When a free pair of neutral calcium and scandium atoms (state: lowest found, energy reference: free atoms) is calculated with scalar-relativistic LDA (remark: not checked against measurements), the interaction energy (0.5 Å apart) is 886.1 eV, the interaction energy (0.6 Å apart) is 530.4 eV, the interaction energy (0.7 Å apart) is 322.7 eV, the interaction energy (0.8 Å apart) is 193.7 eV, the interaction energy (0.9 Å apart) is 121.5 eV and the interaction energy (1 Å apart) is 81.46 eV.
When a free pair of neutral bromine and thallium atoms (state: lowest found, energy reference: free atoms) is calculated with scalar-relativistic LDA (remark: not checked against measurements; lacks spin-orbit coupling, which matters here), the interaction energy (1.8 Å apart) is 4.112 eV, the interaction energy (2 Å apart) is -1.202 eV and the interaction energy (2.2 Å apart) is -3.568 eV.
When a free pair of neutral strontium and rhodium atoms (state: lowest found, energy reference: free atoms) is calculated with scalar-relativistic PBE0 (remark: not checked against measurements), the interaction energy (1.3 Å apart) is 42.11 eV, the interaction energy (1.4 Å apart) is 24.90 eV, the interaction energy (1.5 Å apart) is 14.04 eV, the interaction energy (1.6 Å apart) is 7.263 eV, the interaction energy (1.8 Å apart) is 0.706 eV and the interaction energy (2 Å apart) is -1.319 eV.
We ran scalar-relativistic Hartree-Fock on a free pair of neutral cadmium and hafnium atoms (state: lowest found, energy reference: free atoms) (remark: not checked against measurements; lacks spin-orbit coupling, which matters here) and found that its interaction energy (1.1 Å apart) is 163.5 eV, its interaction energy (1.2 Å apart) is 107.5 eV, its interaction energy (1.3 Å apart) is 71.95 eV, its interaction energy (1.4 Å apart) is 48.88 eV, its interaction energy (1.5 Å apart) is 33.72 eV and its interaction energy (1.6 Å apart) is 23.63 eV.
We ran scalar-relativistic r²SCAN on a free pair of neutral rhodium and cesium atoms (state: lowest found, energy reference: free atoms) (remark: not checked against measurements) and found that its interaction energy (0.35 Å apart) is 9123.8 eV, its interaction energy (0.4 Å apart) is 6320.4 eV, its interaction energy (0.45 Å apart) is 4572.5 eV, its interaction energy (0.5 Å apart) is 3392.1 eV, its interaction energy (0.6 Å apart) is 1922.0 eV and its interaction energy (0.7 Å apart) is 1112.2 eV.
We ran scalar-relativistic ωB97M-V on a free pair of neutral manganese and krypton atoms (state: lowest found, energy reference: free atoms) (remark: not checked against measurements) and found that its interaction energy (0.6 Å apart) is 845.7 eV, its interaction energy (0.7 Å apart) is 504.6 eV, its interaction energy (0.8 Å apart) is 306.5 eV, its interaction energy (0.9 Å apart) is 188.7 eV, its interaction energy (1 Å apart) is 120.4 eV and its interaction energy (1.1 Å apart) is 78.49 eV.
When a free pair of neutral magnesium and rhodium atoms (state: lowest found, energy reference: free atoms) is calculated with scalar-relativistic PBE0 (remark: not checked against measurements), the interaction energy (0.2 Å apart) is 9896.1 eV, the interaction energy (0.25 Å apart) is 6069.8 eV, the interaction energy (0.3 Å apart) is 3967.6 eV, the interaction energy (0.35 Å apart) is 2745.1 eV, the interaction energy (0.4 Å apart) is 1975.4 eV and the interaction energy (0.45 Å apart) is 1429.2 eV.
When an isolated pair of neutral He and W atoms (lowest electronic state found, relative to the separate atoms) is calculated with scalar-relativistic r²SCAN (remark: not checked against measurements), the interaction energy (0.1 Å apart) is 9151.0 eV, the interaction energy (0.125 Å apart) is 6259.5 eV, the interaction energy (0.15 Å apart) is 4477.6 eV, the interaction energy (0.2 Å apart) is 2483.6 eV, the interaction energy (0.25 Å apart) is 1505.1 eV and the interaction energy (0.3 Å apart) is 981.6 eV.
We ran scalar-relativistic PBE0 on a free pair of neutral hydrogen and silver atoms (state: lowest found, energy reference: free atoms) (remark: not checked against measurements) and found that its interaction energy (0.25 Å apart) is 616.0 eV, its interaction energy (0.3 Å apart) is 420.4 eV, its interaction energy (0.35 Å apart) is 292.8 eV, its interaction energy (0.4 Å apart) is 206.2 eV, its interaction energy (0.45 Å apart) is 146.9 eV and its interaction energy (0.5 Å apart) is 105.7 eV.
We ran scalar-relativistic LDA on a free pair of neutral oxygen and antimony atoms (state: lowest found, energy reference: free atoms) (remark: not checked against measurements) and found that its interaction energy (0.2 Å apart) is 7586.8 eV, its interaction energy (0.25 Å apart) is 4678.1 eV, its interaction energy (0.3 Å apart) is 3069.1 eV, its interaction energy (0.35 Å apart) is 2129.9 eV, its interaction energy (0.4 Å apart) is 1536.7 eV and its interaction energy (0.45 Å apart) is 1124.3 eV.
When an isolated pair of neutral S and Bi atoms (lowest electronic state found, relative to the separate atoms) is calculated with scalar-relativistic CCSD(T) (remark: not checked against measurements; less sure, as one determinant describes the pair poorly), the interaction energy (0.5 Å apart) is 1930.2 eV.
When a free pair of neutral xenon and lanthanum atoms (state: lowest found, energy reference: free atoms) is calculated with scalar-relativistic MP2 (remark: not checked against measurements; less sure, as one determinant describes the pair poorly), the interaction energy (1.1 Å apart) is 245.6 eV and the interaction energy (1.4 Å apart) is 93.08 eV.